Q: What does EAM (force field) give for AlCu$_2$Au (space group #11)?
A: The lowest optical phonon at the zone centre (negative if imaginary) is 66.06 cm⁻¹.

Q: What does MACE-MPA-0 (machine-learned potential) give for NiMnYP$_2$ (space group #119)?
A: The lowest optical phonon at the zone centre (negative if imaginary) is 125.9 cm⁻¹.

Task: estimate the GGA-PBEsol result for CaSnSb2 (space group I-42d).
Answer: lowest optical phonon at the zone centre (negative if imaginary) 30.55 cm⁻¹

Task: estimate the PET-MAD-S 1.6 (machine-learned potential) result for Zn$_2$Ag$_3$F$_7$ (space group #139).
Answer: lowest optical phonon at the zone centre (negative if imaginary) 21.88 cm⁻¹

Task: estimate the SevenNet-0+D3(BJ) (machine-learned potential) result for C$_4$H$_{11}$NO$_2$Te (space group #31) (remark: doubtful: it relaxed to a cell whose proportions differ from the given one's by over 8%).
Answer: lowest optical phonon at the zone centre (negative if imaginary) -30.20 cm⁻¹

Task: estimate the GGA-PBEsol result for Ti2In3 (space group P4/m).
Answer: lowest optical phonon at the zone centre (negative if imaginary) 96.83 cm⁻¹

Task: estimate the GGA-PBEsol result for BiPbSe$_2$F (space group #129).
Answer: lowest optical phonon at the zone centre (negative if imaginary) 24.19 cm⁻¹, onset of strong absorption (10 per μm) 1.088 eV, reflectance at 589 nm 49.41 %, refractive index at 589 nm 3.512, extinction coefficient at 589 nm 2.721 and refractive index at 193 nm 1.073

Q: What does SevenNet-0 (machine-learned potential) give for Ni$_4$PdMn$_3$ (space group #139) (remark: doubtful: it relaxed to a cell whose proportions differ from the given one's by over 8%)?
A: The lowest optical phonon at the zone centre (negative if imaginary) is 94.10 cm⁻¹.

Task: estimate the SevenNet-l3i5 (machine-learned potential) result for NiNb$_7$ (space group #166).
Answer: lowest optical phonon at the zone centre (negative if imaginary) 19.58 cm⁻¹

Q: What does EAM (force field) give for Ag4Au5Pd (space group P2/m)?
A: The lowest optical phonon at the zone centre (negative if imaginary) is 49.31 cm⁻¹.

Task: estimate the SevenNet-l3i5+D3(BJ) (machine-learned potential) result for C$_4$Cl$_3$CoO$_4$Ge (space group #146) (at 0.5 GPa).
Answer: lowest optical phonon at the zone centre (negative if imaginary) 50.72 cm⁻¹

Q: What does GGA-PBEsol give for AuCs$_2$Sb (space group #63)?
A: The lowest optical phonon at the zone centre (negative if imaginary) is 26.64 cm⁻¹.

Q: What does PET-OMat-S (machine-learned potential) give for NiPt$_2$Mn$_3$Fe$_2$ (space group #38) (remark: doubtful: it relaxed to a cell whose proportions differ from the given one's by over 8%)?
A: The lowest optical phonon at the zone centre (negative if imaginary) is 102.6 cm⁻¹.

Q: What does GGA-PBEsol give for TiRuCu (space group I4mm)?
A: The lowest optical phonon at the zone centre (negative if imaginary) is 161.5 cm⁻¹.

Task: estimate the PET-MAD-S 1.6+D3(BJ) (machine-learned potential) result for C$_6$H$_8$N$_2$ (space group #14) (at 6 GPa).
Answer: lowest optical phonon at the zone centre (negative if imaginary) 105.7 cm⁻¹

Task: estimate the PET-OMat-S (machine-learned potential) result for Ti$_2$NbSi$_3$C$_6$ (space group #156).
Answer: lowest optical phonon at the zone centre (negative if imaginary) 61.07 cm⁻¹